First-principles data

With r2SCAN+rVV10, we obtain for the band of the O-H stretch of hydrogen-bonded OH bonded to Si (the lower in wavenumber of 2 such; one mode per cell) at the reacting site after the step Hf-O-H* + AlMe3 → Hf-O-AlMe2* + CH4 (earlier: HfCl4 binds at O-H and loses Cl as HCl, then H2O replaces the grafted group's Cl with OH, releasing HCl (three times)) on α-cristobalite SiO$_{2}$(101) with a single-silanol density of 4.9 nm⁻² (1.6 nm² supercell) (remark: such values missed their lab check in r2SCAN+rVV10; the product may have lower forms; rough for a hydrogen-bonded group) a fundamental frequency in the Morse oscillator model of 2788 cm⁻¹.
With r2SCAN+rVV10, we obtain for the band of the N-H stretch of hydrogen-bonded NH bonded to two Si (one mode per cell) at the reacting site after the step Ru(chd)(CO)3 → Ru(chd)(CO)2* + CO (chd = 1,3-cyclohexadiene) on (0001) surface of β-Si$_{3}$N$_{4}$ bearing 6.0 NH$_{2}$ and 6.0 NH per square nanometer (1.5 nm² supercell) (remark: such values missed their lab check in r2SCAN+rVV10; the product may have lower forms; rough for a hydrogen-bonded group) a fundamental frequency in the Morse oscillator model of 3341 cm⁻¹.